We ran PET-OMat-S (machine-learned potential) on RuMo2SiN2 (No. 99) and found that its energy of formation is -0.27 eV/atom.

We ran DFT-PBEsol on MgAgCl3 (P-31m) and found that its energy of formation is -1.31 eV/atom.

When ordered TiS0.5Se1.5 (No. 2) is calculated with PET-MAD-S 1.6 (machine-learned potential) (remark: doubtful: it includes the strain energy of another functional's geometry), the energy of formation is -1.36 eV/atom.

When Eu2CuAu3Si4 (No. 21) is calculated with PET-OMat-S (machine-learned potential), the energy of formation is -0.55 eV/atom.

When C10H10Cl4N2Zn (No. 14) is calculated with r²SCAN+D3(BJ), the energy of formation is -0.35 eV/atom.

We ran DFT-r2SCAN on Ni3C (Pnma) and found that its energy of formation is 0.07 eV/atom. Experimentally, Ni3C (R-3c) has a formation enthalpy of 38.5 kJ/mol, or 0.0998 eV/atom (298 K).

We ran PET-OMAD-S (machine-learned potential) on CaNS3 (No. 148) (remark: doubtful: it includes the strain energy of another functional's geometry) and found that its energy of formation is -0.44 eV/atom.

When RbK2Cu3As2 (R-3m) is calculated with DFT-r2SCAN, the energy of formation is -0.40 eV/atom.